Calculated properties

GGA-PBE gives monoclinic Ag1 As7 Co2 In1 [P21/m] an average volume per atom of 20.5 Å³/atom.
MACE-MPA-0 (machine-learned potential) predicts that orthorhombic ordered Ga0.4Al0.6As0.2Sb0.8 [Imm2] has an average volume per atom of 28.5 Å³/atom.